Computed values

Formula; Space group; System; Method; Remark; γ_surf [J/m2]
GaAlP₂(001) surface; P2₁/m; slab thickness = 19.3 Å; GAM; doubtful: it includes the strain energy of another functional's geometry; 0.38